Simulation summary

Task: estimate the DFT-PBEsol result for the Ta$_5$Sn (010) surface (space group Cmmm, orthorhombic) (slab thickness = 6.8 Å).
Answer: specific surface energy 3.27 J m⁻²

Task: estimate the DFT (r2SCAN) result for the CaIrSn$_3$ (100) surface (space group I4mm, tetragonal) (slab thickness = 4.7 Å).
Answer: mean nearest-neighbour distance 2.718 Å, slab thickness between the outermost nuclei 4.041 Å and min. internuclear distance 2.578 Å